{"formula": "clean (111) surface of iridium", "case": "Cl atom (bonded to 3 Ir of the surface) of reacted BCl3 (split into BCl2 (on Ir) and Cl (on Ir)), coverage 0.98 per nm²", "xc": "r2SCAN+rVV10", "remark": "other products may be lower", "shortest bond length Cl-Ir (to the surface) [Å]": 2.48, "longest bond length Cl-Ir (to the surface) [Å]": 2.50, "height above the adsorbate-free surface's top heavy atom [Å]": 1.9}